At the DFT-HSE06 level, Li3Ta3O8 (space group R-3m) shows a computed electronic band gap of 0.00 eV.